Compound & Symmetry & Case & Theory & Remark & E$_{form}$ [eV] \\
\hline
PtNi3Ge2Si2 & Pm & neutral Pt interstitial, 32-atom cell, from the pure elements & r2SCAN & doubtful: it includes the strain energy of another functional's geometry & -0.13 \\